gaseous Ni(nacnac)2, nacnac: N,N'-dimethyl-2,4-pentanediiminato / PBE0-D3(BJ) / Ni-N bond length (central atom to ligand): 1.960 Å / IAO partial charge of the central Ni atom: 1.19 e / q(Ni) of the central atom from Bader analysis: 1.13 e